{"formula": "AlN(10-10) (clean surface)", "case": "F atom (bonded to Al of the surface; F-surface Al 1.67 Å; one of 2 alike) of reacted NF3 (split into N (on N) and 3 × F (on Al)), coverage 1.08 per nm²", "xc": "r2SCAN on r2SCAN+rVV10 geometries", "remark": "other products may be lower", "ground-state Bader charge of F [e]": -0.86, "Bader atomic charge q(F) in the core-hole final state, hole charge counted [e]": -0.01, "gain in QTAIM electron population of the adsorbate due to the core hole (exaggerates the charge transfer)": 0.15, "initial-state F 1s CLS range over like atoms (max − min) [eV]": 0.42}
{"formula": "reaction step Ta(NH)I₂(ad) → Ta(HI)NI(ad) over ε-TaN(10-11) with nitrogen termination", "xc": "rev-vdW-DF2", "remark": "this method missed its lab check", "activation barrier relative to the adsorbed reactant [eV]": 2.58}
{"formula": "SiO₂ (amorphous, OH-terminated, rearranged) with F substituted for OH at an areal density of 1.4 nm⁻²", "case": "reaction OH(surface) + HF(g) → F(surface) + H2O(g), 1.45 nm² cell", "xc": "RPBE//r2SCAN+rVV10", "remark": "not checked against measurements; one patch of a glass that a learned potential made", "mean ΔE_rxn from zero up to this coverage [eV]": -0.40, "coverage-averaged reaction energy, 0.7 nm⁻² → this coverage [eV]": -0.41}
{"formula": "saddle point for the gas-phase CuCl + AlH(CH₃)₂ → CuH + Al(CH₃)₂Cl ligand-exchange reaction", "case": "singlet path, step 1 of 2", "xc": "ωB97X-D3(BJ)", "Cu-H Mayer bond order (extra bond between the reactants)": 0.12, "sum of Hirshfeld charges on the atoms of the first reactant [e]": 0.20}
{"formula": "isolated neutral F–W diatomic system", "case": "lowest electronic state found, head-on collision, by centre-of-mass energy", "xc": "scalar-relativistic ωB97M-V", "remark": "not checked against measurements", "r_min at 300 eV [Å]": 0.694, "r_min at 1000 eV [Å]": 0.4948, "r_min at 3000 eV [Å]": 0.3381}
{"formula": "InGaZnO₄ in a low-density amorphous state at 5.24 g/cm³", "case": "In atom (bonded to 6 O; 3.83 Å from the defect) at an O vacancy (charge 0; the missing O was bonded to 2 In, 1 Ga and 1 Zn; nearest metals Ga at 1.6 Å, Zn at 1.7 Å, In at 2.5 Å, In at 3.2 Å and Ga at 3.8 Å)", "xc": "HSE06 on r2SCAN geometries", "remark": "such values missed their lab check, which had only other elements; a learned potential made the glass", "¹¹⁵In quadrupole coupling C_Q (eQV_zz/h) [MHz]": 256}
{"formula": "zinc oxide (ZnO)", "case": "hydrogen in an interstitial position complexed with a lithium substitutional on zinc, charge 0, C3v symmetry, local vibrational mode: the highest of 5, mainly a stretch of O-H", "xc": "HSE06 at r2SCAN's lattice", "harm. freq. [cm⁻¹]": 3828}
{"formula": "gaseous Mo(CO)(NO)", "case": "name: carbonyl(nitrosyl)molybdenum", "xc": "B2GP-PLYP-D3(BJ)//ωB97X-D3(BJ)", "remark": "not checked against measurements; the double hybrid and the other functionals disagree; a ground state's spin is unsure; spin-contaminated", "EA_v [eV]": 1.92, "adiabatic electron affinity EA_ad [eV]": 1.95}
{"formula": "Cl/Si₀.₅Ge₀.₅(100)-(2×1) (two Cl per dimer, one on each atom)", "case": "reaction Cl* + B2H6 → H* + B2H5Cl, 1.22 nm² cell", "xc": "r2SCAN+rVV10", "remark": "this method missed its lab check on barriers; a lower path may exist; one random arrangement of the alloy", "activation barrier from the adsorbed state [eV]": 1.72, "ΔE‡ relative to the separated reactants [eV]": 1.53}
{"formula": "reaction Mo(CH2CHCH2)Cp(CO)2* + O* → Mo(cyclo[CCHCHCHCH])(CH2CHCH2)(CO)2* + OH* on Mo(110)", "xc": "optB88-vdW//rev-vdW-DF2", "remark": "this method puts whole depositions too far uphill", "surface reaction energy ΔE, each adsorbate in its own cell [eV]": 0.42}
{"formula": "C-segregated Mo(110)/3C-SiC(111) coincidence interface, Si-terminated", "case": "one solute atom per 0.84 nm², matched at 6:5 surface cells, rotated by 19.5°, SiC strained by 2.3% and 0.2%", "xc": "r2SCAN", "remark": "this method missed its lab check; an idealized interface, with no sites tried inside the SiC", "change in ideal work of separation per segregant atom, Rice-Wang thermodynamic model, segregant on the Mo fracture surface (negative if embrittling) [eV]": -0.24, "areal change in interface separation energy caused by the solute, solute left on the Mo surface [J m-2]": -0.05}
{"formula": "OH-terminated disordered RuO₂ layer on Ru(0001) at 3.8 OH/nm², modelling native ruthenium oxide", "case": "reaction Ru(tmm)(CO)3 → Ru(tmm)(CO)2* + CO (Ru(tmm)(CO)3 = tricarbonyl(trimethylenemethane)ruthenium) at a full inhibitor layer of butanethiol (bound by BuSH + OH* → C4H9S* + H2O; 3.8 per nm²), 1.57 nm² cell, gas at 10 Pa", "xc": "transition-state theory on rev-vdW-DF2//r2SCAN+rVV10", "remark": "not checked against measurements; a higher saddle may lie on the way; from a constrained structure, not a true saddle; its electronic state is in doubt; one patch of a glass that a learned potential made; other bonds change too; the true top may be higher; with estimated vibrations", "log10 of the net turnover frequency in s⁻¹ at 150 °C, neglecting competing reactions": -33.3, "log10 of the net turnover frequency in s⁻¹ at 250 °C, neglecting competing reactions": -27.2, "log10 of the net turnover frequency in s⁻¹ at 350 °C, neglecting competing reactions": -23.0}
{"formula": "step from cyclo[CCCH₂CH₂CHCHCHCH₂]* and O* (initial state) to cyclo[CCCH₂CH₂CCHCHCH₂]* and OH* (final state) on the Rh(211) facet", "xc": "rev-vdW-DF2", "remark": "this method missed its lab check", "E_a relative to separately adsorbed reactants [eV]": 1.72}
{"formula": "shorted MIM structure with ruthenium-terminated RuAl(001) plates and a (001)-oriented P4mm BaTiO₃ insulator", "case": "16 cation planes thick, ending in TiO2 below and BaO above, CsCl-type RuAl strained to fit the film, abrupt single-domain model, polarized toward the top interface", "xc": "PBEsol on r2SCAN+rVV10 geometries", "remark": "not checked against measurements; the electrode is strained by up to 5.9%; carriers spilled into the film in r2SCAN+rVV10, so barriers and fields reflect a pinned band edge, not the interface", "out-of-plane internal field E_int in the film (positive if parallel to the polarization) [MV/cm]": -2.0}
{"formula": "amorphous HfO₂ with 6.7 OH/nm²", "case": "tetrakis(dimethylamido)hafnium adsorbed on a full inhibitor layer of 1,3-dimethylimidazol-2-ylidene (bound by IMe + H* → C5H9N2*; 0.8 per nm²), 1.19 nm² cell", "xc": "transition-state theory on HSE06-D3(BJ)//r2SCAN+rVV10", "remark": "not checked against measurements; crowded by its periodic images; one patch of a glass that a learned potential made; with estimated vibrations", "Arrhenius activation energy of molecular desorption at 250 °C [eV]": 1.93, "lg(k_des/s⁻¹), molecular desorption, T = 150 °C": 1.7, "lg(k_des/s⁻¹), molecular desorption, T = 250 °C": 6.1, "lg(k_des/s⁻¹), molecular desorption, T = 350 °C": 9.1}
{"formula": "reaction [NbO(O₂)(OH)(H₂O)₃] + H₂O₂ ⇌ [Nb(O₂)₂(OH)(H₂O)₃] + H₂O in aqueous solution", "case": "ligand, in any protonation state: peroxide", "xc": "PBE0-D3(BJ)/SMD//B3LYP-D4 with 12 explicit outer waters", "remark": "not checked against measurements, and ωB97M-V/SMD's mean absolute error on binding constants is 1.8 log units", "log K at 25 °C": 4.8}
{"formula": "sinoite (Si₂ON₂)", "case": "phosphorus in an interstitial position", "xc": "r2SCAN with HSE06 band edges", "remark": "a lower state may be missing; an unsure finite-size correction; the host's gap may be too narrow", "(3+/2+) CTL above the VBM [eV]": 0.58, "(3+/2+) CTL below the CBM [eV]": 6.04, "(2+/+) CTL above the VBM [eV]": 1.73, "(2+/+) CTL below the CBM [eV]": 4.89, "(-/3-) CTL above the VBM [eV]": 5.65, "(-/3-) CTL below the CBM [eV]": 0.96}
{"formula": "P-4m2 Si₃Ge with 0.694% of the Si atoms replaced by P (2.5×10²⁰ cm⁻³)", "case": "ordered alloy, periodic array of neutral dopants, site beside 4 Si, at the undoped r2SCAN lattice, site symmetry -42m, no spin-orbit coupling", "xc": "TASK on r2SCAN geometries", "remark": "not checked against measurements; another form is close in energy, and other methods may prefer it; the sampled k-points may miss some valleys", "E_F − E_C (undoped host with the same number of electrons in jellium) [eV]": 0.299}
{"formula": "isolated neutral Ne–In diatomic system", "case": "lowest electronic state found, spin-unrestricted", "xc": "scalar-relativistic r2SCAN", "⟨S²⟩ at 0.5 Å": 0.76, "⟨S²⟩ at 0.6 Å": 0.76, "⟨S²⟩ at 0.7 Å": 0.76, "⟨S²⟩ at 0.8 Å": 0.76, "⟨S²⟩ at 0.9 Å": 3.76, "⟨S²⟩ at 1 Å": 3.75}
{"formula": "the transition state in the aqueous cleavage of the Si-H bond of Si(GeH3)(SiH3)(OH)-H (a cluster model of SiGe) by water", "case": "3 further explicit waters, in pure water, direct path with no adduct; at this point: Si-O forms, Si-H breaks and 3 H transfers", "xc": "B3LYP-D4/C-PCM", "interatomic distance r(Si-H) for the bond to the departing group [Å]": 1.714, "magnitude of the unstable-mode frequency [cm⁻¹]": 638, "Si-O distance (forming bond) [Å]": 1.708, "angle of the bond being formed to the leaving-group bond [deg]": 85}
{"formula": "magnesium oxide (MgO)", "xc": "r2SCAN", "diagonal element of the isotropic on-site force-constant matrix of O [eV/Å²]": 12.7}
{"formula": "ring-closed CH₂CH₂CH₂CH₂CH adsorbed on the aluminum-terminated (110) face of Al₃Ti", "xc": "rev-vdW-DF2", "remark": "this method missed its lab check", "formation energy (reference species: CH₄(g), H₂(g)) [eV]": 3.76}
{"formula": "gas-phase dissociative electron attachment e⁻ + GeCl2(NEtMe) → GeCl(NEtMe)⁻ + Cl", "xc": "B2GP-PLYP-D3(BJ)//ωB97X-D3(BJ)", "remark": "not checked against measurements", "0 K thermochemical limit for the reaction [eV]": 1.47}
{"formula": "Se-doped GaAs (F-43m, 6.25% of As sites substituted, 1.4×10²¹ cm⁻³)", "case": "periodic array of neutral dopants, at the undoped r2SCAN lattice, no spin-orbit coupling", "xc": "HSE06 on r2SCAN geometries", "remark": "not checked against measurements", "impurity scattering potential for electrons (rms matrix element times cell volume) at q = 1.11 Å⁻¹ and 0.41 eV from the conduction band edge [eV Å³]": 45}
{"formula": "reaction Co(tmeda)Cl2* → Co(tmeda)Cl* + Cl* on Co/Si-terminated CoSi(100)", "case": "tmeda: tetramethylethylenediamine", "xc": "harmonic transition-state theory on optB88-vdW//rev-vdW-DF2", "remark": "the same calculation in rev-vdW-DF2 missed its lab check on barriers", "decadic logarithm of the forward rate coefficient in s⁻¹ at 200 °C": 10.6, "decadic logarithm of the forward rate coefficient in s⁻¹ at 300 °C": 11.2, "decadic logarithm of the forward rate coefficient in s⁻¹ at 400 °C": 11.6, "log₁₀(k_−1/s⁻¹), reverse step, per site with θ = 1 for each reacting adsorbate, T = 300 °C": 13.1, "log10 of the reactive sticking coefficient at 300 °C": 0.0}
{"formula": "DB_As (back bonds to 2 Ga + 1 Al) near the Al₂O₃/GaAs interface on the As-terminated (001) face of GaAs", "case": "1.0 Å into the GaAs from interface 2, the lower As-terminated (001) face of GaAs against Al2O3, total charge 0, reaction: As-H → bare As + H in a nearby bond", "xc": "r2SCAN", "remark": "one path at one site in one model; the bonds that change differ from those named; the products have a lower arrangement; not checked against measurements", "reverse energy barrier [eV]": 0.47, "E_FS − E_IS [eV]": 1.12}
{"formula": "α-AlF₃(01-12) with an added AlF₃ monomer", "case": "ligand transfer F* + SiCl4 → Cl* + SiFCl3, which hands Cl to the added Al atom (originally bonded to 5 F; already with 2 Cl in place of as many F), 1.92 nm² cell", "xc": "ωB97M-V//r2SCAN+rVV10", "remark": "r2SCAN+rVV10 missed its lab check on barriers; a higher saddle may lie on the way; the barrier may be largely the molecule's release from another site", "activation energy from the adsorbed state [eV]": 0.75, "saddle-point energy relative to the separated reactants [eV]": 0.05}
{"formula": "pristine p(2×2)-reconstructed Si(100) with buckled dimers", "case": "surface Si atom (bonded to 3 Si, and to Al of the adsorbate; 0.4 Å below the adsorbate-free surface's top heavy atom) beside intact adsorbed AlMeCl2, coverage 0.85 per nm²", "xc": "r2SCAN ΔSCF on r2SCAN+rVV10 geometries", "remark": "its lab check passed, but had no case like this; at best metastable, as a reacted form is lower", "silicon 2p3/2 ionisation energy referred to the adsorbate-free surface's vacuum level after calibration against a single measured line [eV]": 104.11, "binding energy offset of the silicon 2p3/2 photoemission peak from the substrate's own peak [eV]": -0.13, "Si 2p3/2 XPS shift due to initial-state effects, measured from the substrate's own peak [eV]": -0.21, "core-hole screening contribution to the Si 2p3/2 BE shift relative to the substrate signal [eV]": 0.08}
{"formula": "perovskite BaTiO₃:Hf (4 Hf_Ti per 8 f.u.)", "case": "one quasi-random cell, stress-free, space group Cc", "xc": "r2SCAN+rVV10", "remark": "not checked against measurements", "oxygen character of the valence-band-edge states": 0.99, "fraction of Ti character at the bottom of the conduction band": 0.81, "fraction of Hf character at the bottom of the conduction band": 0.08, "fraction of O character at the bottom of the conduction band": 0.08}
{"formula": "Mg substituting for one Al atom at a depth of 2.1 Å in Al/Co-terminated CoAl(110)", "xc": "rev-vdW-DF2", "remark": "this method missed its lab check on pure metals", "E_sub (Mg replacing Al, solid Mg and Al as references) [eV]": 1.62, "segregation energy relative to the equivalent site 4.1 Å below the surface (negative if this site is favored) [eV]": 0.15}
{"formula": "isolated neutral Li–Lu diatomic system", "case": "lowest electronic state found, head-on collision, by centre-of-mass energy", "xc": "scalar-relativistic PBE0", "remark": "not checked against measurements", "r_min at 1000 eV [Å]": 0.3437, "r_min at 3000 eV [Å]": 0.2168}
{"formula": "gas-phase dissociation MoOCl(NEtMe) → MoOCl + NEtMe", "xc": "ωB97M-V//ωB97X-D3(BJ)", "remark": "not checked against measurements; a ground state's spin is unsure", "BDE at 0 K [eV]": 3.33}